Simulation summary

We ran GGA-PBEsol on Hg3Zn3SeTe5 (P3m1) (at a pressure of 1.5 GPa) and found that its mean atomic volume is 29 Å^3/atom.